Simulation summary

DFT-r2SCAN gives an O atom (bonded to 3 Ga; 3.29 Å from the defect) (the higher in coupling of 2 such) at interstitial H (charge -1; as a hydroxyl; nearest metals Ga at 2.2 Å, Ga at 2.7 Å, Ga at 3.0 Å, Ga at 3.2 Å and Ga at 3.3 Å) in non-crystalline Ga<sub>2</sub>O<sub>3</sub> (remark: such values missed their lab check; a learned potential made the glass; metals trap two of the electrons, and in HSE06 such forms are almost never as stable as charge +1; includes a lasting rearrangement of the glass) an oxygen-17 quadrupolar coupling C_Q of 6.62 MHz and a quadrupolar asymmetry parameter η<sub>Q</sub> of 0.36.

LAK on r2SCAN geometries predicts that an O atom (bonded to 1 In, 1 Ga and 2 Zn; 3.53 Å from the defect) at an O vacancy (charge 0; the missing O was bonded to 2 In and 2 Ga; nearest metals Ga at 1.5 Å, Ga at 1.9 Å, In at 2.4 Å, In at 2.5 Å and Zn at 3.5 Å) in amorphous indium gallium zinc oxide with an atomic ratio of In:Ga:Zn = 4:2:3 (remark: such values missed their lab check; a learned potential made the glass; it may ionize in a larger cell) has an oxygen-17 quadrupolar coupling C_Q of -1.98 MHz.